| Crystal | Case | Functional | Remark | Result |
|---|---|---|---|---|
| pristine monoclinic ZrO$_{2}$(001) | surface Zr atom (bonded to 6 O; 0.9 Å below the adsorbate-free surface's top heavy atom) beside reacted SiMe3Cl (split into C3H9Si (on O) and Cl (on Zr)), coverage 0.93 per nm² | r2SCAN ΔSCF on r2SCAN+rVV10 geometries | its lab check passed, but had no case like this; the surface is metastable, as it has a lower form; its calibration, in a metal, may not carry over; other products may be lower; less sure for a transition metal in a compound | Zr 3d5/2 BE (vs. E$_{vac}$ of the adsorbate-free surface, one-point calibration to experiment) 187.24 eV |
| pristine (0001) facet of β-phase Si$_{3}$N$_{4}$ | Zr atom (bonded to 4 N, and to 3 N of the surface) of intact adsorbed Zr(NMe2)4, coverage 0.67 per nm² | PBEsol ΔSCF on r2SCAN+rVV10 geometries | its lab check passed, but had no case like this; the surface is metastable, as it has a lower form; partly dissociated, with a bond stretched by over 18%; its calibration, in a metal, may not carry over; less sure for a transition metal in a compound | Zr 3d5/2 BE (vs. E$_{vac}$ of the adsorbate-free surface, one-point calibration to experiment) 186.72 eV |
| p(2×1)-O/Mo(110) (0.5 ML, threefold hollow) | Zr atom (in C9H24N3Zr; bonded to 3 N, H and C, and to 2 O of the surface) of reacted Zr(NEtMe)4 (split into C9H24N3Zr (on Mo and O) and C3H8N (on Mo)), coverage 0.55 per nm² | r2SCAN ΔSCF on r2SCAN+rVV10 geometries | its lab check passed, but had no case like this; its calibration, in a metal, may not carry over; other products may be lower; less sure for a transition metal in a compound | Zr 3d5/2 binding energy (referenced to the Fermi level, calibrated to one measured line) 180.53 eV |
| amorphous InGaZnO4 with 6.9 OH per nm² | Zr atom (in C7H11NZr; bonded to N and 5 C, and to 3 O of the surface) of the adsorbed product of the step O-H* + O-Zr(C5H5)(NMe2)2* → (O)2Zr(C5H5)(NMe2)* + HNMe2 (earlier: ZrCp(NMe2)3 binds at O-H and loses NMe2 as HNMe2), coverage 0.86 per nm² | PBEsol ΔSCF on r2SCAN+rVV10 geometries | its lab check passed, but had no case like this; one small patch, and a learned potential made the glass; the surface is metastable, as it has a lower form; its calibration, in a metal, may not carry over; the product may have lower forms; less sure for a transition metal in a compound | Zr 3d5/2 BE (vs. E$_{vac}$ of the adsorbate-free surface, one-point calibration to experiment) 185.90 eV |
| hydroxylated hexagonal La$_{2}$O$_{3}$(0001) (10.0 OH/nm²) | Zr atom (in C9H24N3Zr; bonded to 3 N, and to 2 O of the surface) of the adsorbed product of the step O-H* + Zr(NEtMe)4 → O-Zr(NEtMe)3* + HNEtMe, coverage 0.83 per nm² | PBEsol ΔSCF on r2SCAN+rVV10 geometries | its lab check passed, but had no case like this; one of several forms of this termination; the surface is metastable, as it has a lower form; its calibration, in a metal, may not carry over; the product may have lower forms; a little less sure, as it converged slowly; less sure for a transition metal in a compound | Zr 3d5/2 BE (vs. E$_{vac}$ of the adsorbate-free surface, one-point calibration to experiment) 183.71 eV |
| hydroxylated α-Al2O3(0001), with 15.3 bridging OH per nm² | Zr atom (bonded to 4 O, and to 3 O of the surface) of intact adsorbed Zr(OMe)4, coverage 0.73 per nm² | HSE06 ΔSCF on r2SCAN+rVV10 geometries | its lab check passed, but had no case like this; its calibration, in a metal, may not carry over; less sure for a transition metal in a compound | Zr 3d5/2 BE (vs. E$_{vac}$ of the adsorbate-free surface, one-point calibration to experiment) 185.55 eV |